First-principles data

Pt5RhZn6 (space group P2/m, #10), neutral vacant Pt site (VPt) (next to 4 Pt and 8 Zn), 24 atoms per supercell by r²SCAN => mean outward NN displacement Δr around the defect -0.048 Å, largest displacement magnitude among host-lattice atoms 0.081 Å
Co8CuHf3 (space group R3m, #160), neutral vacant Co site (VCo) (site 2 of 4), 36 atoms per supercell by GGA-PBEsol => mean outward NN displacement Δr around the defect -0.054 Å, largest displacement magnitude among host-lattice atoms 0.061 Å
Sn3U (space group P4/mmm, #123), neutral vacant U site (VU), 32 atoms per supercell by GGA-PBEsol => mean outward NN displacement Δr around the defect -0.082 Å, largest displacement magnitude among host-lattice atoms 0.084 Å
AgBa2CuF2Te2 (space group P-4m2, #115), neutral vacant Te site (VTe), 32 atoms per supercell by r²SCAN => mean outward NN displacement Δr around the defect -0.423 Å, largest displacement magnitude among host-lattice atoms 0.944 Å
ordered In0.375Ga0.625Se (space group P3m1, #156), neutral vacant Ga site (VGa) (site 3 of 5), 64 atoms per supercell by r2SCAN+D3(BJ) => mean outward NN displacement Δr around the defect -0.539 Å, largest displacement magnitude among host-lattice atoms 1.160 Å
Sc6Sb2As3Te (space group C2/m), neutral Te-on-As antisite (site 1 of 2), 36-atom cell by r²SCAN => mean outward NN displacement Δr around the defect 0.160 Å, largest displacement magnitude among host-lattice atoms 0.184 Å
AlCo3Ti2 (space group P4/mmm, #123), neutral vacant Al site (VAl), 24 atoms per supercell by r²SCAN => mean outward NN displacement Δr around the defect 0.009 Å, largest displacement magnitude among host-lattice atoms 0.076 Å
ordered TiPdAuIn0.5Al0.5 (space group P-4m2, #115), neutral vacant Al site (VAl), 32 atoms per supercell by r²SCAN => mean outward NN displacement Δr around the defect -0.088 Å, largest displacement magnitude among host-lattice atoms 0.142 Å
Mg3N8Si3Y2 (space group Pm, #6), neutral vacant Si site (VSi) (site 2 of 2), 32 atoms per supercell by r²SCAN => mean outward NN displacement Δr around the defect 0.273 Å, largest displacement magnitude among host-lattice atoms 0.476 Å
AlN7Sc5Y (space group Cm, #8), neutral vacant Sc site (VSc) (site 4 of 5), 42 atoms per supercell by r²SCAN => mean outward NN displacement Δr around the defect 0.163 Å, largest displacement magnitude among host-lattice atoms 0.183 Å
ordered Sc0.125In0.75Ga0.125N (space group C2/m, #12), neutral vacant In site (VIn) (site 1 of 3), 32 atoms per supercell by r²SCAN => mean outward NN displacement Δr around the defect 0.128 Å, largest displacement magnitude among host-lattice atoms 0.633 Å
Al3TiZr2 (space group P63/mmc, #194), neutral Al on the Zr site (AlZr), 36 atoms per supercell by r²SCAN => mean outward NN displacement Δr around the defect 0.021 Å, largest displacement magnitude among host-lattice atoms 0.104 Å